With PBEsol ΔSCF on r2SCAN+rVV10 geometries, we obtain for a Br atom (bonded to Si, and to Ru of the surface; one of 3 alike) of intact adsorbed SiBr4 on O-precovered Ru(0001) (0.25 ML, hcp sites, 2×2) (adsorbed at a surface density of 0.99 × 10¹⁴ per cm²) (remark: its lab check passed, but had no case like this; at best metastable, as a reacted form is lower) a Br 3d5/2 core-level binding energy relative to EF (calibrated against one experimental peak) of 69.28 eV.

With PBEsol ΔSCF on r2SCAN+rVV10 geometries, we obtain for a Br atom (in Br2HOSn; bonded to Sn; one of 2 alike) of the adsorbed product of the step O-SnBr3* + H2O → O-SnBr2(OH)* + HBr (earlier: SnBr4 binds at O-H and loses Br as HBr) on OH-terminated amorphous InGaZnO4 (6.9 OH nm⁻²) (adsorbed at a surface density of 0.86 × 10¹⁴ per cm²) (remark: its lab check passed, but had no case like this; one small patch, and a learned potential made the glass; the surface is metastable, as it has a lower form; the product may have lower forms) a Br 3d5/2 core-level binding energy (CLBE, from the surface's pre-adsorption vacuum level, aligned to one measured peak) of 73.76 eV.

Calculations on a Br atom (in Br2Si; bonded to Si) of reacted SiBr4 (split into Br2Si (on Ir and O) and 2 × Br (on Ir)) on Ir(111) surface with a 1/4 ML (2×2) oxygen overlayer in fcc hollow sites (adsorbed at a surface density of 0.98 × 10¹⁴ per cm²) with PBEsol ΔSCF on r2SCAN+rVV10 geometries (remark: its lab check passed, but had no case like this; other products may be lower) yield a Br 3d5/2 core-level binding energy relative to EF (calibrated against one experimental peak) of 68.94 eV.

Calculations on an added Br atom (bonded to 1 Si at 2.19 Å; 1.0 Å into the amorphous SiO2 from the interface) at a Si dangling bond (backed by two N and one O) with added Br (charge 0; 0.2 Å into the amorphous SiO2 from the interface) in a stack of Si3N4 with an overlayer of SiO2 with PBEsol ΔSCF on HSE06 geometries (remark: atoms' shifts narrowly missed their lab check; one small model of the interface) yield a Br 3d5/2 core-level binding energy referenced to the a-Si3N4 VBM (calibrated against one experimental line) of 68.70 eV.

With RPBE ΔSCF on r2SCAN+rVV10 geometries, we obtain for a Br atom (bonded to 3 Cu of the surface; one of 2 alike) of reacted GaBr3 (split into BrGa (on Cu) and 2 × Br (on Cu)) on clean Cu(111) (adsorbed at a surface density of 1.14 × 10¹⁴ per cm²) (remark: its lab check passed, but had no case like this; other products may be lower) a Br 3d5/2 core-level binding energy relative to EF (calibrated against one experimental peak) of 68.79 eV.